Calculated properties

Task: estimate the LDA result for Cl at the Se position (Cl_Se) in Zn₃S₂Se (P3m1, no. 156) (1-in-4 replacement) (remark: doubtful: it includes the strain energy of another functional's geometry).
Answer: energy of substitution 1.16 eV

Q: What does r2SCAN give for Si at the Ga position (Si_Ga) (site 1 of 6) in Ga₂NP (Cm, no. 8) (1-in-12 replacement)?
A: The energy of substitution is 0.71 eV.

Task: estimate the PET-OMat-S (machine-learned potential) result for Li at the Pd position (Li_Pd) in Ga₂Au₃Pd₃ (P6̄2m, no. 189) (1-in-9 replacement).
Answer: energy of substitution -0.25 eV

Q: What does PBEsol give for Al substituting for Si (site 1 of 2) in Mo4Co4GeSi3 (C2) (1 in 9)?
A: The energy of substitution is 0.34 eV.

Q: What does PBEsol give for C at the N position (C_N) (site 2 of 2) in InHf₄N₃ (P6₃/mmc, no. 194) (1-in-18 replacement)?
A: The energy of substitution is 1.26 eV.

Q: What does r2SCAN+rVV10 give for Zr substituting for Y in YScAl2N4 (R3m) (1 in 4)?
A: The energy of substitution is -0.63 eV.

Q: What does SCAN+rVV10 give for Ni substituting for Pt in MgPtIn4 (I4/mcm) (1 in 4) (remark: doubtful: it includes the strain energy of another functional's geometry)?
A: The energy of substitution is 1.63 eV.

Task: estimate the LDA result for Sn at the In position (Sn_In) in Ga₂InAs₃ (P1, no. 1) (1-in-6 replacement) (remark: doubtful: it includes the strain energy of another functional's geometry).
Answer: energy of substitution 0.63 eV

Task: estimate the PET-MAD-S 1.6 (machine-learned potential) result for P at the Se position (P_Se) in Zn₄CdS₄Se (I4̄m2, no. 119) (1-in-5 replacement).
Answer: energy of substitution 1.72 eV

Q: What does PBEsol give for Pb substituting for Si in Y2RuFeSi2 (P-4m2) (1 in 8)?
A: The energy of substitution is 2.08 eV.

Task: estimate the HSE06 result for Pd substituting for Ge in α-PbO2-type GeO2 (Pbcn) (1 in 8).
Answer: energy of substitution 4.37 eV

Task: estimate the MS1 result for Ag at the Pt position (Ag_Pt) in InPdPtLa (P6̄m2, no. 187) (1-in-8 replacement) (remark: doubtful: it includes the strain energy of another functional's geometry).
Answer: energy of substitution 0.98 eV

Task: estimate the HSE06 result for Be at the Bi position (Be_Bi) in Bi₂Si₃O₉ (P6₃/m, no. 176) (1-in-4 replacement) (remark: doubtful: it includes the strain energy of another functional's geometry).
Answer: energy of substitution 0.67 eV

Task: estimate the PBEsol result for V substituting for Ti in Nb3TiC2Ge2 (P3m1) (1 in 4).
Answer: energy of substitution 0.79 eV

Task: estimate the r2SCAN result for Nb at the Te position (Nb_Te) in Ag₂TeSe₄ (Pbam, no. 55) (1-in-4 replacement).
Answer: energy of substitution -2.73 eV

Q: What does MACE-MPA-0 (machine-learned potential) give for Sr at the Ca position (Sr_Ca) in Al₃CaGe (P1, no. 1) (1-in-5 replacement)?
A: The energy of substitution is -0.08 eV.